formula  symmetry  system  functional  remark  result  measured
Y2Ni4CuAs3  P-4m2  neutral As vacancy (4-fold site), 30-atom cell, from the pure elements  r2SCAN+rVV10  -  energy of formation 3.79 eV  -
pyrochlore Zr2Gd2O7  -  nitrogen replacing oxygen (next to 4 Gd), 1-in-28 replacement  HSE06  doubtful  calculated largest Eg near the Fermi energy 3.186 eV; calculated energy gap between occupied and unoccupied states 0.000 eV; net spin magnetisation per cell 55 μB; largest atomic spin magnetic moment 6.843 μB  -
Nb4N5  I4/m  Hf substituting for Nb, 1 in 16  HSE06  -  density of states within about 0.4 eV of the Fermi energy 0.154 states/eV per atom  -
CrCs2F6  -  slab model of the (110) surface, ~13 Å thick, outermost F replaced by Cl  HSE12  -  largest atomic spin magnetic moment 1.778 μB  -
ZnPd5  P-62m  neutral vacant palladium site (next to 10 Pd and 2 Zn), 36-atom simulation cell, Pd-rich chemical potentials  SevenNet-0 (machine-learned potential)  -  energy of formation 0.97 eV  -
Al4Fe3  C2/m  gold replacing iron (next to 8 Al and 4 Fe), 11.1% Au-doped  PBEsol  -  lattice parameter along the a axis 10.06 Å; cell length b 7.622 Å; lattice constant c 7.727 Å; doped-site bond distance d_avg, averaged over the 12 nearest neighbours 2.657 Å; relative variation of the volume per atom 3.400 %  -
NbSe2IBr  P-1  two-dimensional structure, 4L  MACE-MPA-0+D3(BJ) (machine-learned potential)  -  cleavage energy Ecl 0.44 J/m2  -
chalcopyrite CuGaS2  I-42d  Sb substituting for S, 1 in 16  LDA  -  calculated largest Eg near the Fermi energy 0.423 eV; calculated energy gap between occupied and unoccupied states 0.000 eV  undoped CuGaS2 (I-42d): band gap 2.4 eV